compound; case; functional; remark; d_min(F_ads-Ti_surf) [angstrom]
HF on unpassivated, bare Ti(0001); coverage 0.84 per nm², reacted: split into F (on Ti) and H (on Ti), 1 F-H bond opened; vdW-DF2; -; 2.13
atomic F adsorbed on TiN(111), with a full layer of NH in the places of the next N; coverage 1.08 per nm²; vdW-DF2; "an idealized termination; a bond of the surface opens"; 1.82